Calculated properties

compound & symmetry & theory & result \\
\hline
Cs$_5$AgPoO$_2$ & P4/mmm, No. 123 & r²SCAN+rVV10 & nearest neighbours (Ag–O) 2.01 Å; nearest neighbours (Cs–O) 2.92 Å; nearest neighbours (Cs–Po) 3.99 Å \\
Y$_3$Ir$_2$Si$_4$ & C2/m, No. 12 & r2SCAN & unscreened plasma energy of free electrons 3.82 eV; least unscreened plasma energy over polarisations 2.23 eV; lowest plasmon 16.35 eV; plasmonic quality −ε1/ε2 at 633 nm 0.16; sunlight absorbed by an opaque piece 47 %; daylight through a 10 nm film 38 % \\
ScIrGa & P-62m, No. 189 & r2SCAN & width of hyperbolic range 0.00 eV; mean interband ε2 from 800 to 2500 nm 49 \\
CdAsCl & P2$_1$/m, No. 11 & r²SCAN+rVV10 & field gradient Vzz (Cl) -6.71 ×10²¹ V/m²; field gradient's asymmetry (Cl) 0.08; quadrupole coupling size (Cl) 13.3 MHz; highest NQR line (Cl) 6.64 MHz \\
Nb$_{12}$RuAu$_3$ & Pmmm, No. 47 & r2SCAN & states at the Fermi level per eV per atom of its element (Nb 4d) 1.28; states at the Fermi level per eV per atom of its element (Ru 4d) 0.42; states at the Fermi level per eV per atom of its element (Au 5d) 0.30 \\
La4AuGe3 & Pmm2 & r2SCAN & mean Bader basin volume (La) 25.1 Å³; mean Bader basin volume (Au) 31.6 Å³; mean Bader basin volume (Ge) 29.4 Å³ \\
Zr$_2$MnGe$_2$ & C2/m, No. 12 & r2SCAN & largest spin moment within a sphere 3.18 μB \\
HgNpGe$_2$O$_8$ & C2/m, No. 12 & r2SCAN & electron density of states mass 13 m_e; effective density of conduction states at 300 K 1.2e+21 per cm³; distance to the next conduction band of its spin 0.05 eV; hole mass 3.8 m_e; hole density of states mass 4.0 m_e; effective density of valence states at 300 K 2e+20 per cm³ \\
ZnAlON & Pca2$_1$, No. 29 & r2SCAN & mean Bader charge (Zn) 1.05 e; mean Bader charge (Al) 2.54 e; mean Bader charge (O) -1.75 e; mean Bader charge (N) -1.84 e \\
RbCe$_2$Se$_3$ & P6$_3$/mmc, No. 194 & r²SCAN+rVV10 & largest spin moment within a sphere 1.06 μB \\
Na$_2$AgRhF$_8$ & Cmmm, No. 65 & r2SCAN & energy above hull 19 meV/atom; cohesive energy 3.55 eV/atom; density 4.03 g/cm³ \\
C$_8$H$_{17}$B$_{10}$NO & P2$_1$, No. 4 & r²SCAN+rVV10 & volume 9 Å³ per atom \\
Pd$_9$Bi$_2$Te & P4/mmm, No. 123 & r2SCAN & mean Bader basin volume (Pd) 16.5 Å³; mean Bader basin volume (Bi) 18.7 Å³; mean Bader basin volume (Te) 20.1 Å³ \\
TlSnSbO$_6$ & P4$_2$nm, No. 102 & r2SCAN & energy above hull 25 meV/atom; cohesive energy 4.20 eV/atom; density 7.88 g/cm³; formation energy with spin-orbit coupling -1.409 eV/atom \\
Ti$_8$PtAg$_3$ & P4/mmm, No. 123 & r2SCAN & colour CIELAB (L*) 82; colour CIELAB (a*) -2; colour CIELAB (b*) 1; colour CIELAB (C*) 2 \\
Sn$_2$BiSb$_2$ & R-3m, No. 166 & r²SCAN+rVV10 & states at Fermi level with spin-orbit coupling 0.42 per eV per atom \\